When YInO3 (space group P63cm) is calculated with DFT (r2SCAN), the shear modulus is 64.4 GPa, the Young's modulus is 170 GPa, the Poisson ratio is 0.32, the density is 5.97 g/cm³, the hydrostatic bulk modulus is 158 GPa and the universal anisotropy index is 0.10.
When Cs2CrNp2S6 (space group C2/m, monoclinic) is calculated with r2SCAN+rVV10, the mean Bader basin volume (Cs) is 36.8 Å³, the mean Bader basin volume (Cr) is 10.5 Å³, the mean Bader basin volume (Np) is 19.9 Å³ and the mean Bader basin volume (S) is 30.5 Å³.
We ran r2SCAN+rVV10 on CsUV3O11 (space group P2_1/c, monoclinic) and found that its energy above hull is 0.0 meV/atom, its cohesive energy is 6.08 eV/atom, its density is 5.04 g/cm³ and its formation energy with spin-orbit coupling is -2.774 eV/atom.
When RbMgInBr6 (space group P-31c, trigonal) is calculated with r2SCAN+rVV10 shifted to the HSE06 gap, the onset of direct absorption at 1 per μm is 4.16 eV, the theoretical onset above band gap is 0.05 eV, the onset of direct absorption at 10 per μm is 4.42 eV, the direct absorption at 589 nm is 0.00 per μm and the efficiency of an ideal solar cell 0.5 μm thick by direct absorption is 0.0 %.
When CsMo3Se3 (space group P6_3/m, hexagonal) is calculated with r2SCAN+rVV10, the quadrupole coupling size (Mo) is 3.53 MHz, the highest NQR line (Mo) is 0.983 MHz, the field gradient Vzz (Se) is -9.07 ×10²¹ V/m² and the field gradient's asymmetry (Se) is 0.59.
We ran DFT (r2SCAN) on Hf4Bi2AsP (space group P-3m1, trigonal) and found that its mean Bader basin volume (Hf) is 15.1 Å³, its mean Bader basin volume (Bi) is 32.6 Å³, its mean Bader basin volume (As) is 25.4 Å³ and its mean Bader basin volume (P) is 23.7 Å³.
When C10H20O7 (space group P-1, triclinic) is calculated with r2SCAN+rVV10, the formation energy is -0.52 eV per atom.
When BaZn6Al2 (space group P4/mmm, tetragonal) is calculated with DFT (r2SCAN), the resistivity times mean free path along worst axis is 31.2 ×10⁻¹⁶ Ω m².
When Hf2Ti4Au3C3 (space group C2/c, monoclinic) is calculated with DFT (r2SCAN), the mean Bader basin volume (Hf) is 13.4 Å³, the mean Bader basin volume (Ti) is 9.2 Å³, the mean Bader basin volume (Au) is 23.7 Å³ and the mean Bader basin volume (C) is 13.4 Å³.
When Ra3Mo2O6N2 (space group R-3m, rhombohedral) is calculated with DFT (r2SCAN), the mean electron effective mass is 1.40 electron masses.
We ran DFT (r2SCAN) on Y2Cu3AgGa4 (space group P-4m2) and found that its electrons per atom (filled shells, Ga 4s) is 1.2, its band centre from the Fermi level (filled shells, Ga 4s) is -6.68 eV, its electrons per atom (filled shells, Ga 4p) is 2.6 and its band centre from the Fermi level (filled shells, Ga 4p) is -2.81 eV.
We ran DFT (r2SCAN) on Ba2SmReO6 (space group Fm-3m, cubic) and found that its bulk over shear modulus is 2.46, its longitudinal sound speed is 5.50 km/s, its transverse sound speed is 2.82 km/s, its mean sound speed is 3.16 km/s, its Debye temperature is 380 K and its minimum lattice thermal conductivity is 1.0 W/(m K).
We ran DFT (r2SCAN) on Sc4Mg5Zr4 (space group I4/m, tetragonal) and found that its states at the Fermi level per eV per atom of its element (Sc 3d) is 1.10 and its states at the Fermi level per eV per atom of its element (Zr 4d) is 0.99.
When YNiSi (space group I4_1md, tetragonal) is calculated with DFT (r2SCAN), the mean Bader charge (Y) is 1.75 e, the mean Bader charge (Ni) is -1.02 e and the mean Bader charge (Si) is -0.73 e.
When Sc4NiRu3 (space group P4/mmm) is calculated with DFT (r2SCAN), the elastic constant (C11) is 224 GPa, the elastic constant (C12) is 119 GPa, the elastic constant (C13) is 84.2 GPa, the elastic constant (C33) is 251 GPa, the elastic constant (C44) is 53.2 GPa and the elastic constant (C66) is 84.6 GPa.
We ran hybrid DFT (HSE06) on Cs6BaF8 (space group Fm-3m, cubic) and found that its theoretical least direct gap is 7.05 eV and its theoretical band gap with spin-orbit coupling is 7.02 eV.
When MnZr2S4 (space group Cm, monoclinic) is calculated with DFT (r2SCAN), the bulk modulus is 60 GPa.
When Y3MgCuAu2In2 (space group Amm2) is calculated with DFT (r2SCAN), the mean Bader charge (Y) is 1.69 e, the mean Bader charge (Mg) is 1.42 e, the mean Bader charge (Cu) is -1.41 e, the mean Bader charge (Au) is -2.11 e and the mean Bader charge (In) is -0.44 e.
When K4BiPu3Se8 (space group R-3m, rhombohedral) is calculated with r2SCAN+rVV10, the mean Bader basin volume (K) is 21.5 Å³, the mean Bader basin volume (Bi) is 24.0 Å³, the mean Bader basin volume (Pu) is 21.9 Å³ and the mean Bader basin volume (Se) is 38.0 Å³.
We ran r2SCAN + spin-orbit coupling on Cr2Fe3Rh4 (space group C2/m) and found that its spin magnetisation is 0.43 T.
We ran r2SCAN+rVV10 on In3Te2Se2 (space group C2/m) and found that its elastic constant (C44) is 19.8 GPa, its elastic constant (C55) is 29.7 GPa, its elastic constant (C66) is 20.7 GPa, its elastic constant (C15) is -3.2 GPa, its elastic constant (C25) is -2.6 GPa and its elastic constant (C35) is 8.0 GPa.
We ran DFT (r2SCAN) on Cu2NiInS4 (space group I-42m, tetragonal) and found that its field gradient Vzz (Cu) is -0.79 ×10²¹ V/m², its field gradient's asymmetry (Cu) is 0.00, its quadrupole coupling size (Cu) is 4.21 MHz, its highest NQR line (Cu) is 2.10 MHz, its field gradient Vzz (Ni) is 1.50 ×10²¹ V/m² and its field gradient's asymmetry (Ni) is 0.00.
When LaCuAu3 (space group Cmcm) is calculated with DFT (r2SCAN), the plasma frequency is 4.29 eV, the rms Fermi velocity is 6.33 ×10⁵ m/s, the resistivity times mean free path is 17.7 ×10⁻¹⁶ Ω m², the lowest plasma frequency is 4.15 eV, the highest plasma frequency is 4.52 eV and the resistivity times mean free path along best axis is 16.9 ×10⁻¹⁶ Ω m².
When GdVO3 (space group Pc, monoclinic) is calculated with r2SCAN+U, the shear modulus is 62.3 GPa, the Young's modulus is 161 GPa, the Poisson ratio is 0.30, the density is 7.09 g/cm³, the hydrostatic bulk modulus is 132 GPa and the universal anisotropy index is 0.42. In experiments on GdVO3 (perovskite, Pnma), the density is 7.41 g/cm³ (from unit-cell volume).